Simulation summary

rev-vdW-DF2 gives Al(Me-amd)Cl adsorbed on Al/Cu-terminated η2-CuAl(001) (axes b < c < a) (Me-amd: N,N'-dimethylacetamidinate) an internal Al-C bond length of the adsorbate of 2.51 Å, a d(C–C) in the adsorbate of 1.52 Å and an internal Al-Cl bond length of the adsorbate of 2.14 Å.